DFT-PBEsol gives ordered Hf0.5Zr0.5NbO4 (#6) a density of electronic states g(E) within roughly 0.4 eV on either side of the Fermi level of 0.419 states/eV per atom.
DFT-PBEsol predicts that a (110) film of Si2N2O (about 9 Å thick, with As for the outermost N) has an average distance from each atom to its closest neighbor of 1.729 Å, a distance between the outermost atomic planes of 9.552 Å and a d_NN between a substituted site and the rest of the film of 2.328 Å.
RPBE predicts that the (001) surface of rutile MoO2 (P42/mnm) (6.3 Å film) (remark: doubtful: the cells may differ in a second way, such as a distortion that only some of them made, so their differences needn't come from the stated change) has a magnetic moment per atom of 0.0 μB per atom.
DFT-PBEsol predicts that P substituting for Se in MgCdSSe (Pmm2) (1 in 8) has a total spin moment m_s of the cell of 1 Bohr magnetons and a largest local magnetic moment (spin contribution) of 0.274 Bohr magnetons.
vdW-DF-C09 predicts that the point defect V_In^0 in ScZnInO4 (#160) (28-atom cell, from the pure elements) (remark: doubtful: it includes the strain energy of another functional's geometry) has a formation energy E_f of 9.1 eV.
DFT (r2SCAN) gives Pd substituting for Ni in Mg2LaNi (Cmcm) (25% Pd) a density of electronic states g(E) within roughly 0.4 eV on either side of the Fermi level of 0.576 states/eV per atom.
PBE+D3 predicts that the point defect Te_Ge^0 in alpha-gallium germanium telluride (24-atom cell, from the pure elements) (remark: doubtful: it includes the strain energy of another functional's geometry) has a formation energy E_f of 1.4 eV.
DFT (LDA) predicts that a nanosheet of ordered In0.5Ga0.5Se0.5Te0.5 (#156) (2 layers) has a cleaving energy of 0.2 J/m².
DFT-PBEsol predicts that the (010) surface plane of GaAlNP (#8) (8.7 Å film) has an E_vac − E_CBM of 4.0 eV.
DFT (LDA) predicts that a nanosheet of 2H-tungsten ditelluride (2 layers) (remark: doubtful) has an effective mass of electrons of 0.46 m_0.
DFT (LDA) predicts that the point defect Ge_Sb in In3P2Sb (#156) (under +2% of biaxial strain in the (0001) plane ({111} on the underlying cubic axes), 1 in 4) (remark: doubtful: it includes the strain energy of another functional's geometry) has a substitution energy E_sub of 0.7 eV.
DFT-PBEsol gives the (100) surface plane of ordered Hf0.5Zr0.5O2 (#65) (6.8 Å film) an ionization potential of 7.4 eV.
PET-OMat-S (machine-learned potential) predicts that Ge7C (#8) has a formation energy per atom of 0.3 eV atom⁻¹.
DFT-PBE predicts that the (110) surface plane of HfTi2Fe (#123) (4.2 Å film) (remark: doubtful) has a density of electronic states g(E) within roughly 0.2 eV on either side of the Fermi level of 1.284 states/eV per atom.
DFT-PBE predicts that the (11-20) surface plane of SnGeSi (#156) (8.3 Å film, hydrogen-capped) has an E_vac − E_CBM of 3.4 eV.
DFT-PBE predicts that the (110) surface of Ta3Ti (Fm-3m) (7.0 Å film) (remark: doubtful) has a density of electronic states g(E) within roughly 0.2 eV on either side of the Fermi level of 1.651 states/eV per atom.